Simulation summary

Crystal  Space group  System  Functional  Remark  Result
gas-phase dissociation GaH(OiPr) → Ga(OiPr) + H  -  -  PBE0-D3(BJ)//ωB97X-D3(BJ)  not checked against measurements  bond dissociation energy at 0 K 1.04 eV
SrHg2  P6/mmm  structure optimized with r2SCAN  LAK + Boltzmann transport with a constant relaxation time  the same calculation in r2SCAN missed its lab check on Hall coefficients for a constant mean free path; the lattice has imaginary phonons at 295 K in one or more functionals; a component's sign depends on the scattering that is assumed  ordinary Hall coefficient for B ∥ a and ωcτ ≪ 1 at 295 K (RH < 0 for electrons) 1.35 ×10⁻¹⁰ m³/C; weak-field ordinary Hall constant at 295 K for a c-axis field (positive if hole-like) 13.1 ×10⁻¹⁰ m³/C; ordinary Hall coefficient R0 in the weak-field limit at 295 K, averaged over directions (negative for electron-like carriers) 5.27 ×10⁻¹⁰ m³/C